## reaction SiH3CH3* → CH3* + SiH3* on Co/Si-terminated CoSi(100) precovered with 3.2 Me-amd per nm², 1.56 nm² cell, Me-amd: N,N'-dimethylacetamidinate
r²SCAN+rVV10//rev-vdW-DF2 results
remark: the same calculation in rev-vdW-DF2 missed its lab check on clean surfaces' barriers; the layer has a lower arrangement that the search missed; the clean surface was searched harder than the layer; the slab's lower magnetic state isn't used; the clean surface's cell may differ in width; the clean surface's value is doubtful
transition-state destabilisation relative to the clean surface, both energies referenced to the gas (positive = less stable): 1.07 eV

## SiH3N(CH3)2* dissociating to SiH2N(CH3)2* + H* on Ni/Si-terminated NiSi(111) at 1.9 acac/nm², 1.54 nm² cell, acac: acetylacetonate
RPBE//rev-vdW-DF2 results
remark: the saddle has no imaginary mode on a rigid slab; it binds differently on the clean surface; the clean surface's cell may differ in width; the clean surface's value is doubtful
transition-state destabilisation relative to the clean surface, both energies referenced to the gas (positive = less stable): 0.94 eV

## CH3CH2OH* → CH3CHOH* + H* step on the (0001) facet of Ru precovered with 1.3 hfac per nm², 1.59 nm² cell, hfac: hexafluoroacetylacetonate
RPBE//rev-vdW-DF2 results
remark: the clean surface's cell may differ in width
transition-state destabilisation relative to the clean surface, both energies referenced to the gas (positive = less stable): -0.09 eV

## surface reaction CH3OH(ads) → CH3(ads) + OH(ads) on C6H6-covered Mo(110) (1.7 C6H6 per nm²), periodic surface cell of 1.75 square nanometres
RPBE//rev-vdW-DF2 results
remark: the program warned about an electronic state; the clean surface's cell may differ in width
transition-state destabilisation relative to the clean surface, both energies referenced to the gas (positive = less stable): 0.01 eV